First-principles data

r²SCAN on HSE06 geometries run on theta-Al2O3 (C2/m), vacancy of O, charge -1, spin 1/2, on the O site with 3 Al at a mean 1.79 Å, about Cs symmetry, nucleus: Al with 5 O at 1.89 to 2.07 Å, with the most spin finished: ²⁷Al quadrupolar coupling constant = -6.18 MHz, net unpaired spin inside the atomic Voronoi polyhedron = 0.281 electrons